Compound  Space group  Case  Functional  Ionization potential [eV]
ZrSiC2  R3m  (11-20) surface, 6.6 Å film  DFT-PBE  3.58
YSc₂AlN₄(010) surface  Cm, #8  6.3 Å film  DFT-PBEsol  3.73
Sc₄Se₃Te₃  P2/m, #10  2D sheet, 1 layer  PBE+D3(BJ)  5.39
Si₂GeSn(11-20) surface  P3m1, #156  8.1 Å film, hydrogen-capped  DFT (LDA)  4.83
GaAl₂As₃(11-20) surface  P3m1, #156  4.0 Å film  DFT (LDA)  5.72
InAlO₃(11-20) surface  R3c, #161  5.1 Å film  DFT (LDA)  6.72
silicon dioxide  -  thin film exposing the (100) face, about 8 Å thick  DFT (r2SCAN)  9.00
MgCd₂SeTe₂(010) surface  Cm, #8  6.7 Å film  DFT (r2SCAN)  5.81